According to band alignment (HSE06, as a correction to r²SCAN), the (010) surface of Hf2ZrO6 (Pbcn) (against: GaN) has a limiting band-offset barrier for carriers from GaN at the most stable face (HSE06) of 1.08 eV.